Simulation summary

According to r²SCAN, an O atom (bonded to 1 In, 1 Ga and 2 Zn; 3.71 Å from the defect) at an O vacancy holding one H (charge -1; as H on metal; the missing O was bonded to 2 In and 1 Ga; nearest metals In at 1.8 Å, Ga at 2.1 Å, In at 2.4 Å, In at 3.5 Å and Ga at 3.5 Å) in amorphous InGaZnO4 (cooled at 270 K/ps) (remark: not checked against measurements; a learned potential made the glass; it may ionize in a larger cell; metals trap two of the electrons, and in HSE06 such forms are almost never as stable as charge +1; without the cell's charged background, about 0.2 eV higher per unit of positive charge; with the core hole its sign may differ) has an initial-state O 1s binding-energy shift (relative to its element's mean in the defect-free film) of 0.22 eV and an initial-state O 1s binding-energy shift (relative to the same atom without the defect) of -0.41 eV.